{"compound": "amorphous SiO₂ surface with F at an areal density of 4.1 atoms/nm²", "system": "C atom (bonded to H and 2 N; C-N 1.32 to 1.33 Å) of intact adsorbed 1,2,4-triazole, areal coverage of 0.69 per square nanometer", "method": "HSE06 ΔSCF on r2SCAN+rVV10 geometries", "remark": "its lab check passed, but had no case like this; one small patch, and a learned potential made the glass; the surface is metastable, as it has a lower form", "BE(C 1s) relative to E_vac of the surface prior to adsorption (single-line experimental calibration) [eV]": 293.82}
{"compound": "hydroxylated monoclinic HfO2(001), with 7.6 bridging OH per nm²", "system": "C atom (bonded to 3 H and N; one of 8 alike) of intact adsorbed Hf(NMe2)4, coverage 0.95 per nm²", "method": "r2SCAN ΔSCF on r2SCAN+rVV10 geometries", "remark": "its lab check passed, but had no case like this; at best metastable, as a reacted form is lower", "BE(C 1s) relative to E_vac of the surface prior to adsorption (single-line experimental calibration) [eV]": 290.36}
{"compound": "bare (100)-oriented germanium surface with asymmetric dimers in a primitive (2×2) pattern", "system": "C atom (in C6H18N3Zr; bonded to 3 H and N; C-N 1.47 Å) of the adsorbed product of the step Zr(NMe2)4 → Zr(NMe2)3* + NMe2*, areal coverage of 0.78 per square nanometer", "method": "PBEsol ΔSCF on r2SCAN+rVV10 geometries", "remark": "its lab check passed, but had no case like this; the product may have lower forms", "BE(C 1s) relative to E_vac of the surface prior to adsorption (single-line experimental calibration) [eV]": 290.76}